{"formula": "Au4CaMg3", "sg": "P4/mmm", "xc": "r2SCAN+D3(BJ)+SOC", "remark": "doubtful: it includes the strain energy of another functional's geometry", "ΔE_f [eV atom⁻¹]": -0.64}
{"formula": "AlC2Hf5", "sg": "P-6m2", "xc": "WC", "remark": "doubtful: it includes the strain energy of another functional's geometry", "ΔE_f [eV atom⁻¹]": -0.63}
{"formula": "AgLa2Ni", "sg": "P4/mmm", "xc": "SevenNet-0 (machine-learned potential)", "ΔE_f [eV atom⁻¹]": -0.28}
{"formula": "Al6AsP2Sb3", "sg": "P3m1", "xc": "SevenNet-l3i5 (machine-learned potential)", "ΔE_f [eV atom⁻¹]": -0.33}
{"formula": "KO4S", "sg": "P-1", "xc": "LDA", "remark": "doubtful: it includes the strain energy of another functional's geometry", "ΔE_f [eV atom⁻¹]": -1.82, "experiment": "formation enthalpy -1916.1 kJ/mol for K2S2O8 (298 K)"}
{"formula": "CuMg4Pd", "sg": "I422", "xc": "HSE06", "ΔE_f [eV atom⁻¹]": -0.38}
{"formula": "N3Ta2W", "sg": "Amm2", "xc": "PBEsol", "ΔE_f [eV atom⁻¹]": -0.99}
{"formula": "FrHgLiSeTe", "sg": "C222_1", "xc": "r2SCAN+D3(BJ)", "remark": "doubtful: it includes the strain energy of another functional's geometry", "ΔE_f [eV atom⁻¹]": -0.96}
{"formula": "SrCr2F6", "sg": "P-31m", "xc": "PBEsol", "ΔE_f [eV atom⁻¹]": -2.64}
{"formula": "ClI5P3Rh3", "sg": "P31m", "xc": "r2SCAN+D3(BJ)", "ΔE_f [eV atom⁻¹]": -0.57}
{"formula": "Al5AsP4", "sg": "I-4", "xc": "PET-OMat-S (machine-learned potential)", "ΔE_f [eV atom⁻¹]": -0.60}
{"formula": "Ba2O2Sb2Te3", "sg": "C2/m", "xc": "r2SCAN+D3(BJ)", "remark": "doubtful: it includes the strain energy of another functional's geometry", "ΔE_f [eV atom⁻¹]": -1.55}